Computed values

optB86b-vdW predicts that 1L-WS$_2$ on polar 1L-CuBiP$_2$S$_6$ ((2×2)/(1×1) heterostructure, polar layer lattice-matched by strain and polarized away from the WS$_2$ on its Cu-free face) (remark: not checked against measurements; this method probably binds layers somewhat too strongly) has an interlayer binding energy E$_b$ of 19.65 meV Å⁻².
PBEsol ΔSCF on r2SCAN+rVV10 geometries gives an I atom (bonded to Hf of the surface; accepting 2 H bonds from O) of reacted SiI4 (split into I3Si (on Hf and O) and I (on Hf)) on hydroxylated monoclinic HfO2(-111), with 2.3 terminal OH and 2.3 bridging OH per nm² (coverage 0.76 per nm²) (remark: not checked against measurements; other products may be lower) an E$_B$(I 3d5/2) − E$_B$(I 3d5/2, I bonded to Si in SiI$_4$ gas) of -2.80 eV.
r2SCAN on HSE06 geometries predicts that an interstitial Co atom in diamond cubic Si (Fd$\bar{3}$m, No. 227) (charge 0, spin 1/2, about D3d symmetry, nucleus: Si with 4 Si at 2.36 to 2.37 Å, 3.52 Å from the atom with the most spin, mean of 2 alike) (remark: not HSE06's ground state) has an atomic spin population (Voronoi partitioning) of 0.002 electrons.
ωB97X-D3(BJ) predicts that gaseous Cr(CO)5(CNMe)⁺ (doublet, cation of: pentacarbonyl(methyl isocyanide)chromium) has a Hirshfeld charge on Cr of 0.28 e, a Hirshfeld q$_{min}$(CO ligand) of 0.08 e, a max. signed Hirshfeld charge on one CO ligand of 0.11 e, a Hirshfeld partial charge on the CH3NC ligand of 0.29 e, a Hirshfeld spin density on Cr of 0.86 and a minimum Hirshfeld spin population on a single CO ligand of 0.01.
r2SCAN gives the Zn-S pair ($\mathrm{Zn_{Ga}}$–$\mathrm{S_{O}}$) in monoclinic Ga$_2$O$_3$ (charge state -1, O site with 3 Ga neighbours at 1.84–1.94 Å and Ga site with 4 O neighbours at 1.84–1.87 Å) a Bader charge on a single O atom at 4.4 Å from the defect centre of -1.31 e.
RPBE gives interstitial N at the coincidence interface of tetragonal MoSi2(110) with β-Si3N4(0001) (A = 0.53 nm² per solute, coincidence lattice of 3:1 surface meshes, azimuthal rotation 29.9°, Si$_3$N$_4$ strained by 3.1% and 2.8%) (remark: the same calculation in r2SCAN missed its lab check; an idealized interface, with no sites tried inside the Si3N4; the fracture surfaces are metastable) a change in Griffith work of interfacial separation per solute atom (Rice-Wang, negative if embrittling), solute on the MoSi$_2$ fracture surface of -0.11 eV.
RPBE on rescaled r2SCAN geometries predicts that the Co-C pair (Co on Cu's site and interstitial C) in Cu (Fm-3m) (108-site supercell) (remark: not checked against measurements; the functionals find different magnetic states) has a binding energy E$_b$ in the most energetically favorable arrangement identified (positive values indicate attraction) of 0.882 eV.
PBE0-D3(BJ) on r2SCAN+rVV10 geometries gives the reaction B-O + CH3OH → B-OCH3 + H-O of one molecule with one B-O bond in borophosphosilicate glass with three B and two P to 14 Si (modelled as Si28B6P4O75) (at one 1.35 Å bond picked as typical, with the attacked B bonded to 3 O, and the leaving O to 1 B and 1 Si at an angle of 149° to the bond) (remark: the glass is a bond-switching model; the attacked bond doesn't fully break) a calculated zone-centre energy gap of the cell at the reaction's saddle point of 7.78 eV and a calculated HOMO–LUMO gap of the product cell at Γ of 7.30 eV.
r2SCAN on HSE06 geometries predicts that the vacancy-Ge pair ($\mathrm{Va_{La}}$–$\mathrm{Ge_{La}}$) in hexagonal La$_2$O$_3$ (P$\bar{3}$m1, No. 164) (charge -1, spin 1/2, about C1 symmetry, nucleus: O with 4 La at 2.37 to 2.48 Å, 2.78 Å from the atom with the most spin) (remark: this charge is never the stable one) has a ¹⁷O quadrupolar coupling constant C$_Q$ of -1.40 MHz and an atomic spin population (Voronoi partitioning) of 0.072 electrons.
PBEsol ΔSCF on r2SCAN geometries predicts that a Ta atom (bonded to 2 O at 1.93 to 2.30 Å and 4 N at 2.13 to 2.31 Å; bonded to the added O; in the electrode's outer plane) at O on N's site (in the electrode's outer plane) in a stack of amorphous SiO$_2$ layer between (001)-oriented TaN electrodes with an additional 4.0 oxygen atoms per square nanometre (remark: atoms' shifts narrowly missed their lab check; one small model of the interface) has a Ta 4f BE shift vs. TaF$_5$(g) (solid from E$_F$, gas from E$_{vac}$) of -10.85 eV, a Ta 4f XPS peak shift on the binding-energy scale, measured from the mean position inside the defect-free electrode of 0.50 eV, an initial-state (IS) core-level shift ΔE$_{IS}$ of Ta 4f, with the mean binding energy inside the electrode of the defect-free system taken as zero of 0.51 eV and a screening term of ΔBE(Ta 4f) vs. avg. BE inside the electrode without the defect of -0.01 eV.
transition-state theory on rev-vdW-DF2//r2SCAN+rVV10 gives the etch step (*Ge)SiH2Cl + H2O(g) → *GeH + SiH2Cl(OH)(g) (H2O breaking the last Si-Ge back bond) on Ge(111):H (1 H per top Ge) (1.25 nm² supercell) (remark: r2SCAN+rVV10 missed its lab check on barriers) a log10 of the reaction rate per free site in s⁻¹ from the gas phase at 1 Torr and 25 °C of -13.9, a log10 of the reaction rate per free site in s⁻¹ from the gas phase at 1 Torr and 250 °C of -7.3, a log10 of the reaction rate per free site in s⁻¹ from the gas phase at 1 Torr and 600 °C of -3.7 and a log₁₀ of the surface reaction rate constant k (s⁻¹) from the adsorbed state at 25 °C of -7.2.
LAK on r2SCAN geometries gives an O atom (bonded to 1 In and 2 Ga at 1.85 to 2.14 Å) in amorphous In-Ga-O with In:Ga = 1:5 (pristine, quenched model 4) (remark: such values missed their lab check; a learned potential made the glass; the sign means little, as η is near 1) a C_Q (e²qQ/h) of ¹⁷O of -3.97 MHz.